Computed values

Q: What does PET-OMat-S (machine-learned potential) give for InGa$_2$Al$_3$P$_6$ (Cm)?
A: The cell volume per atom is 21.7 Å^3/atom.

Task: estimate the RPBE result for AgAl$_3$ (P4/mmm) (at a (001) biaxial strain of -1%).
Answer: density of electronic states g(E) within roughly 0.4 eV on either side of the Fermi level 0.317 states/eV per atom

Task: estimate the PBE result for WMoSi$_4$(110) (P4/mmm) (t$_{film}$ = 9.0 Å).
Answer: calculated bandgap energy 0.00 eV

Q: What does PBEsol give for TaNbB$_2$ (Amm2)?
A: The E$_f$ is -0.86 eV/atom.

Q: What does PBEsol give for the neutral point defect Vac$_\text{Hf}$ in HfSnO$_4$ (Cmmm) (24-atom supercell, referenced to the pure elements)?
A: The defect formation energy is 17.57 eV.

Task: estimate the PBE result for γ-TiCu(100) (P4/nmm) (t$_{film}$ = 9.4 Å).
Answer: work function Φ 3.62 eV

Task: estimate the r²SCAN result for MnBi2Se4 (P-1) (remark: not the ground state).
Answer: calculated width of the largest electronic gap close to E$_F$ 0.717 eV and calculated gap between the highest occupied and lowest unoccupied levels 0.717 eV

Q: What does PET-OMAD-S+D3(BJ) (machine-learned potential) give for In$_2$SeS (R3m)?
A: The bulk modulus B is 36 GPa.

Task: estimate the PBEsol result for Rb2MnHgF6 (Fm-3m).
Answer: elastic stiffness constant C$_{11}$ 48.44 GPa, elastic stiffness constant C$_{12}$ 5.50 GPa, elastic stiffness constant C$_{44}$ -3.13 GPa and largest local spin magnetic moment μ$_{spin}$ 2.482 μ_B

Task: estimate the HSE06@PBE result for Rb$_4$MoSe$_4$ (P$\bar{4}$3m).
Answer: largest local spin magnetic moment μ$_{spin}$ 1.404 μ_B

Task: estimate the PBEsol result for KSnAs(10$\bar{1}$0) (P6$_3$mc) (t$_{film}$ = 3.6 Å).
Answer: CBM depth below vacuum 3.70 eV

Task: estimate the r²SCAN result for CsCl-type SiCo(110) (t$_{film}$ = 13.8 Å) (remark: doubtful: it includes the strain energy of another functional's geometry).
Answer: surface energy 1.11 J/m2